According to r2SCAN+rVV10, TaAgTl2S4 (space group #14) has an electron mass (at 2° from c) of 0.65 m_e, an electron mass (along b) of 1.8 m_e and an electron mass (at 2° from the normal to the bc plane) of 19 m_e.
At the r2SCAN+rVV10 level, PbSnIBr3 (space group Cmcm) shows an electron mass (along c) of 0.14 m_e, an electron mass (along a) of 3.6 m_e and an electron mass (along b) of 48 m_e.
According to r2SCAN+rVV10, C15H18ClNO (space group #4) has an electron mass (along c) of 3.3 m_e, an electron mass (along b) of 4.0 m_e and an electron mass (normal to the bc plane) of 36 m_e.
According to r2SCAN+U, HgCoC2O6 (space group #148) has an electron mass (in the ab plane) of 0.64 m_e and an electron mass (along c) of 5.3 m_e.
According to r2SCAN+rVV10, C15H15ClCuN3 (space group Cmc21) has an electron mass (along b) of 5.3 m_e, an electron mass (along a) of 8.5 m_e and an electron mass (along c) of 18 m_e.
According to r2SCAN+U+rVV10, SnMn2HgCl8 (space group #10) has an electron mass (at 10° from [10−1]) of 0.79 m_e, an electron mass (at 7° from [101]) of 1.7 m_e and an electron mass (along b) of 2.4 m_e.
According to r²SCAN, Sm5O10Se2Cl3 (space group #12) has an electron mass (along b) of 1.0 m_e, an electron mass (at 2° from the normal to the ab plane) of 1.7 m_e and an electron mass (at 2° from a) of 13 m_e.
At the r2SCAN+U level, V2RaF6 (space group #162) shows an electron mass (in the ab plane) of 0.52 m_e and an electron mass (along c) of 0.56 m_e.